| crystal | space group | case | functional | remark | result |
|---|---|---|---|---|---|
| Al | Fm-3m | open step along [11-2] on the (111) surface, unreconstructed, one layer high, from the vicinal (354) surface with terraces 11.4 Å wide, for the Al atom with 6 neighbours within 3.41 Å | DFT-PBEsol | - | outward displacement from the bulk position normal to the vicinal surface -0.10 Å; mean signed deviation of bond lengths from their bulk values -2.5 % |
| SiC(101̄1) surface | P6₃mc | 4H polytype, 15.5 Å slab, relaxed in the 1×1 cell, cut between atomic planes 0.48 Å apart, with Si outermost on one side and C on the other, on the side cut with C outermost, for the C atom 0.99 Å below the outermost atom | DFT-r2SCAN | may depend on the slab's thickness | outward displacement from the ideal bulk position 0.25 Å; in-plane displacement from the bulk position 0.17 Å; net Bader charge -2.62 e; shortest carbon-silicon distance 1.844 Å; on-site magnetic moment m 0.00 μ_B |